DFT results

When CrMoN2 (P-3m1) is calculated with MACE-MPA-0 (machine-learned potential) (remark: without LO-TO splitting), the ω_max(Γ) is 650 cm^-1.

When CsAsF6 (R-3, No. 148) (with the lattice vectors of CsSbF6) is calculated with PBE (remark: doubtful; without LO-TO splitting), the ω_max(Γ) is 633 cm^-1.